ωB97M-V//ωB97X-D3(BJ) predicts that the gas-phase EI fragmentation SeO2F2 + e⁻ → [SeOF2]⁺ + O + 2e⁻ (remark: not checked against measurements; unsure, as CCSD(T) disagrees) has a minimum energy thermochemically required for the reaction at 0 K of 13.82 eV.
B2GP-PLYP-D3(BJ)//ωB97X-D3(BJ) gives the gas-phase dissociative ionization e⁻ + IrOBr4 → IrOBr3 + Br⁺ + 2 e⁻ (remark: not checked against measurements) a minimum energy thermochemically required for the reaction at 0 K of 12.52 eV.
ωB97M-V//ωB97X-D3(BJ) gives the formation of the loosely bound complex CHF2CH2⁻ and a free H atom by DEA to CH3CHF2 in the gas phase (parent molecule: 1,1-difluoroethane) (remark: not checked against measurements) a minimum energy thermochemically required for the reaction at 0 K of 2.55 eV.
ωB97M-V//ωB97X-D3(BJ) gives the gas-phase dissociative ionization e⁻ + Ir(OH) → Ir + OH⁺ + 2 e⁻ (remark: not checked against measurements) a minimum energy thermochemically required for the reaction at 0 K of 16.34 eV.
B2GP-PLYP-D3(BJ)//ωB97X-D3(BJ) predicts that the gas-phase dissociative ionization e⁻ + Zn(OiPr)2 → Zn(OiPr) + OiPr⁺ (rearranged) + 2 e⁻ (remark: not checked against measurements) has a minimum energy thermochemically required for the reaction at 0 K of 9.29 eV.
r²SCAN-D4//ωB97X-D3(BJ) gives the gas-phase dissociative ionization e⁻ + SiCl2(NMe3) → SiCl2 + NMe3⁺ + 2 e⁻ (remark: not checked against measurements) a minimum energy thermochemically required for the reaction at 0 K of 8.65 eV.
ωB97M-V//ωB97X-D3(BJ) gives the dissociation of an isolated SnF2Cl molecule into SnF2 and Cl⁻ upon capture of a free electron (remark: not checked against measurements) a minimum energy thermochemically required for the reaction at 0 K of -2.03 eV.
B2GP-PLYP-D3(BJ)//ωB97X-D3(BJ) predicts that the gas-phase dissociative ionization e⁻ + Nb(NtBu)(OH)2 → Nb(NtBu)(OH)⁺ + OH + 2 e⁻ (remark: not checked against measurements) has a minimum energy thermochemically required for the reaction at 0 K of 11.54 eV.
CCSD(T)//ωB97X-D3(BJ) gives the gas-phase ion-pair formation e⁻ + tBuSH → CH3C(CH2)(CH3)SH⁺ (rearranged) + H⁻ + e⁻ (parent molecule: tert-butanethiol) (remark: not checked against measurements) a minimum energy thermochemically required for the reaction at 0 K of 9.80 eV.
B2GP-PLYP-D3(BJ)//ωB97X-D3(BJ) predicts that electron ionization of gaseous W(NH2)3 with neutral loss of W(NH2)2 to leave NH2⁺ and 2 free electrons (remark: not checked against measurements; a ground state's spin is unsure) has a minimum energy thermochemically required for the reaction at 0 K of 15.28 eV.
ωB97M-V//ωB97X-D3(BJ) gives the dissociation of an isolated TaOF molecule into TaF and O⁻ upon capture of a free electron (remark: not checked against measurements; spin-contaminated) a minimum energy thermochemically required for the reaction at 0 K of 6.20 eV.
r²SCAN-D4//ωB97X-D3(BJ) gives the gas-phase dissociative electron attachment e⁻ + Co(EtCp)H → CoH⁻ + EtCp (remark: not checked against measurements; a ground state's spin is unsure) a minimum energy thermochemically required for the reaction at 0 K of 2.44 eV.
CCSD(T)//ωB97X-D3(BJ) predicts that the gas-phase dissociative electron attachment e⁻ + PEt → P + C2H5⁻ (remark: not checked against measurements) has a minimum energy thermochemically required for the reaction at 0 K of 2.73 eV.
ωB97M-V//ωB97X-D3(BJ) gives the gas-phase dissociative electron attachment e⁻ + AlMe(SiMe3) → Al(SiMe3) + CH3⁻ (remark: not checked against measurements) a minimum energy thermochemically required for the reaction at 0 K of 2.08 eV.
r²SCAN-D4//ωB97X-D3(BJ) gives the gas-phase dissociative electron attachment e⁻ + IrCp(SMe2) → Ir(SMe2) + Cp⁻ (remark: not checked against measurements; a ground state's spin is unsure) a minimum energy thermochemically required for the reaction at 0 K of 1.79 eV.
CCSD(T)//ωB97X-D3(BJ) gives SnI⁻ formation by electron attachment to gas-phase SnI2 with loss of a neutral iodine atom (remark: not checked against measurements) a minimum energy thermochemically required for the reaction at 0 K of 1.03 eV.
B2GP-PLYP-D3(BJ)//ωB97X-D3(BJ) gives the gas-phase ion-pair formation e⁻ + Rh(C2H4)(CO) → Rh(CO)⁻ + C2H4⁺ + e⁻ (remark: not checked against measurements) a minimum energy thermochemically required for the reaction at 0 K of 10.08 eV.
ωB97M-V//ωB97X-D3(BJ) gives the process CHFBrI(g) + e⁻ → CHFBr(g) + I⁺(g) + 2e⁻ a minimum energy thermochemically required for the reaction at 0 K of 12.36 eV.
ωB97M-V//ωB97X-D3(BJ) predicts that the gas-phase dissociative ionization e⁻ + WMe4 → WMe3 + CH3⁺ + 2 e⁻ (remark: not checked against measurements) has a minimum energy thermochemically required for the reaction at 0 K of 12.74 eV.
PBE0-D3(BJ)//ωB97X-D3(BJ) gives the gas-phase dissociative electron attachment e⁻ + In(O)Me → InMe⁻ + O (remark: not checked against measurements) a minimum energy thermochemically required for the reaction at 0 K of 3.07 eV.
CCSD(T)//ωB97X-D3(BJ) gives dissociative electron capture by gaseous Al(NCO)3 to form the Al(NCO)2⁻ anion and neutral NCO (remark: not checked against measurements) a minimum energy thermochemically required for the reaction at 0 K of 2.87 eV.
r²SCAN-D4//ωB97X-D3(BJ) gives fragmentation of a free Mn(OAc) molecule into Mn⁺ + OAc⁻ by inelastic electron scattering (remark: not checked against measurements) a minimum energy thermochemically required for the reaction at 0 K of 8.01 eV.
B2GP-PLYP-D3(BJ)//ωB97X-D3(BJ) predicts that the polar dissociation of an isolated CClBr3 molecule to CBr3⁺ and Cl⁻ by electron impact (remark: not checked against measurements) has a minimum energy thermochemically required for the reaction at 0 K of 7.07 eV.
r²SCAN-D4//ωB97X-D3(BJ) predicts that the gas-phase dissociative electron attachment e⁻ + GaMe3(NCMe) → GaMe2(NCMe) + CH3⁻ (NCMe: acetonitrile) (remark: not checked against measurements) has a minimum energy thermochemically required for the reaction at 0 K of 3.14 eV.
PBE0-D3(BJ)//ωB97X-D3(BJ) gives the gas-phase dissociative electron attachment e⁻ + MoH → Mo⁻ + H (remark: not checked against measurements) a minimum energy thermochemically required for the reaction at 0 K of 1.91 eV.
PBE0-D3(BJ)//ωB97X-D3(BJ) predicts that the gas-phase ion-pair formation e⁻ + GaFBr → GaBr⁺ + F⁻ + e⁻ (remark: not checked against measurements) has a minimum energy thermochemically required for the reaction at 0 K of 9.41 eV.
B2GP-PLYP-D3(BJ)//ωB97X-D3(BJ) predicts that the gas-phase dissociative electron attachment e⁻ + WF3(NH2) → WF3⁻ + NH2 (remark: not checked against measurements) has a minimum energy thermochemically required for the reaction at 0 K of 2.59 eV.
B2GP-PLYP-D3(BJ)//ωB97X-D3(BJ) predicts that the gas-phase dissociative ionization e⁻ + TaMeCl4 → TaCl4⁺ + CH3 + 2 e⁻ (remark: not checked against measurements) has a minimum energy thermochemically required for the reaction at 0 K of 9.41 eV.
ωB97M-V//ωB97X-D3(BJ) gives the gas-phase dissociative ionization e⁻ + Zr(OMe)4 → Zr(OMe)3⁺ + OCH3 + 2 e⁻ (remark: not checked against measurements) a minimum energy thermochemically required for the reaction at 0 K of 10.69 eV.
PBE0-D3(BJ)//ωB97X-D3(BJ) predicts that the gas-phase dissociative ionization e⁻ + SH(OiPr) → SH + OiPr⁺ (rearranged) + 2 e⁻ (remark: not checked against measurements) has a minimum energy thermochemically required for the reaction at 0 K of 8.14 eV.
ωB97M-V//ωB97X-D3(BJ) predicts that the gas-phase ion-pair formation e⁻ + GeH2Me → GeHMe⁺ + H⁻ + e⁻ (remark: not checked against measurements) has a minimum energy thermochemically required for the reaction at 0 K of 9.89 eV.
r²SCAN-D4//ωB97X-D3(BJ) predicts that the process C3H6(g) + e⁻ → CH3CCH2(g) + H⁺(g) + 2e⁻ (parent molecule: propene) has a minimum energy thermochemically required for the reaction at 0 K of 17.91 eV.